Calculated properties

* a-In–Ga–Zn–O with cation ratio In:Ga:Zn = 5:1:6, O atom (bonded to 3 In and 1 Zn; 3.60 Å from the defect) at an O vacancy holding one H (charge +1; as H on metal; the missing O was bonded to 2 In and 2 Zn; nearest metals In at 1.8 Å, In at 2.1 Å, Zn at 2.4 Å, Zn at 2.7 Å and Zn at 2.9 Å): LAK on r2SCAN geometries (remark: such values missed their lab check; a learned potential made the glass; includes a lasting rearrangement of the glass) NQCC C_Q for ¹⁷O -1.83 MHz
* vacancy-compensated HfO$_2$:Y (space group Pca21, 12.5 at.% Y on a cation basis, 3.12% of O sites empty, dopants filling neighboring cation planes ⊥ c in turn), stress-free Hf$_{28}$Y$_4$O$_{62}$ supercell, uniform ferroelectric switching through the tetragonal phase: r2SCAN+rVV10 (remark: this method missed its lab check; a more distorted form of the stress-free polar phase is lower; real films switch at far lower fields) E$_c$,int from the path's maximum slope, forward direction 10.5 MV/cm, intrinsic E$_c$ from the steepest slope of the path (backward) 6.5 MV/cm
* bare monoclinic HfO2(001), ordered monolayer of the thiol C7H8S (R-SH → RS* + H*, R = benzyl, H* on a surface anion), 2.53 molecules per nm², 2 per cell: BEEF-vdW on rev-vdW-DF2 geometries (remark: not checked against measurements; the surface may rebuild to a lower form; includes a rearrangement of the surface) average reaction energy per adsorbate (uncoated surface and gas as reference, negative = favourable) -1.52 eV
* HfSiO$_4$ (hafnium silicate) [I4$_1$/amd], complex formed by Al replacing Si and P replacing Si, minimum-energy configuration at every charge state: HSEsol (remark: the supercell may bias an open shell's anisotropy; not checked against measurements) algebraically smallest eigenvalue of P$_{ij}$, the elastic dipole tensor, in the +1 charge state with E$_F$ at the valence-band edge (positive if the crystal expands) 1.5 eV, P$_2$ (principal elastic dipole components ordered P$_1$ ≤ P$_2$ ≤ P$_3$, positive = expansive), q = +1, E$_F$ = E$_{VBM}$ 5.8 eV, P$_1$ in the +1 charge state for E$_F$ = E$_v$ (elastic dipole principal values ordered P$_1$ ≥ P$_2$ ≥ P$_3$, positive for dilatation of the crystal) 8.1 eV
* reaction CH$_3$CH$_2$OH* → CH$_3$CHOH* + H* on Ir(111) precovered with 1.9 hfac per nm², 1.61 nm² cell, hfac: hexafluoroacetylacetonate: optB88-vdW//rev-vdW-DF2 (remark: the same calculation in rev-vdW-DF2 missed its lab check on clean surfaces' barriers; the barrier may be too high, as the path starts above the reactants' lowest state; any barrier to entering the layer is left out) E$_a$,app (from the gas-phase reactant) -0.12 eV
* amorphous In-Ga-Zn oxide (In:Ga:Zn = 1:3:6), Ga atom (neighbours O at 1.80, 1.84 and 1.91 Å; H at 1.60 Å; nearest metal Zn at 2.72 Å; 1.6 Å from the defect) at an O vacancy holding two H (charge 0; as two H on metals; the missing O was bonded to 2 Ga and 1 Zn; nearest metals Ga at 1.8 Å, Ga at 1.9 Å, Zn at 2.5 Å, Ga at 2.6 Å and Zn at 3.2 Å): HSE06 ΔSCF on r2SCAN geometries (remark: not checked against measurements; a learned potential made the glass) Ga 2p core-level binding energy shift relative to the Ga average in the defect-free film 0.48 eV
* wurtzite Zn$_{0.67}$Mg$_{0.33}$O(0001) capacitor with W-terminated WN(0001) electrodes under short-circuit boundary conditions, N = 8 cation planes, zigzag-chain ordering of the minority cation, WN (NiAs type) strained to the film, monodomain: PBEsol on r2SCAN+rVV10 geometries (remark: the same calculation in HSE06 missed its lab check; an interface reacted; carriers spilled into the film in r2SCAN+rVV10, so barriers and fields reflect a pinned band edge, not the interface) electron Schottky barrier height with polarization pointing away from the interface -0.69 eV, electron Schottky barrier height with polarization pointing toward the interface -0.85 eV, hole barrier Φ$_h$ at the interface with negative bound polarization charge 2.31 eV, φ$_{Bp}$ at the interface where P points from the film into the electrode 2.47 eV
* monoclinic gallium oxide, As replacing Ga, charge +1, spin 1/2, on the Ga site with 4 O at a mean 1.84 Å, about Cs symmetry, nucleus: As with 4 O at 1.77 to 1.92 Å, part of the defect and with the most spin: PBEsol on HSE06 geometries (remark: this charge is never the stable one) ⁷⁵As NQCC -27.5 MHz, Voronoi atomic spin population ρ 0.286 electrons